Calculated properties

CdInGeAsSeCl2 (space group P-3m1), carriers: holes, per-atom: 0.05 by DFT-r2SCAN -> r2SCAN superconducting transition temperature at a doping of 0.05 holes per atom 5.6 K, superconducting critical temperature Tc at a hole doping of 0.05 per atom (anisotropic theory, r2SCAN) 5.5 K, r2SCAN electron-phonon coupling constant λ at a doping of 0.05 holes per atom 0.93, r2SCAN ωln for hole doping of 0.05 per atom 8.0 meV
Y2CS (space group R-3m), carriers: holes, per-atom: 0.05 by DFT-r2SCAN -> r2SCAN superconducting transition temperature at a doping of 0.05 holes per atom 0.0 K, superconducting critical temperature Tc at a hole doping of 0.05 per atom (anisotropic theory, r2SCAN) 0.0 K, r2SCAN electron-phonon coupling constant λ at a doping of 0.05 holes per atom 0.23, r2SCAN ωln for hole doping of 0.05 per atom 25.7 meV